Computed values

Compound, Space group, Theory, Hf–neighbour distance averaged over the 15 closest atoms [Å]
HfTiNiSi2, No. 26, DFT (r2SCAN), 2.929
Hf2Fe2Cu, No. 15, DFT (r2SCAN), 2.951